DFT results

Formula; Case; Method; Highest bromine atomic spin population (Hirshfeld); I Hirshfeld spin population
gaseous SiBr3I⁻; doublet, anion of: tribromoiodosilane; ωB97X-D3(BJ); 0.20; 0.32